Simulation summary

When TaN (P-62m) (ε-phase structure, in shear on (01-10) along [2-1-10], other stresses relaxed) is calculated with r2SCAN, the length of the most stretched Ta–N bond at 0% shear strain is 2.041 Å, the length of the most stretched Ta–N bond at 1.4% shear strain is 2.047 Å, the length of the most stretched Ta–N bond at 3.5% shear strain is 2.056 Å, the length of the most stretched Ta–N bond at 7% shear strain is 2.073 Å, the length of the most stretched Ta–N bond at 10.5% shear strain is 2.092 Å and the length of the most stretched Ta–N bond at 14% shear strain is 2.115 Å.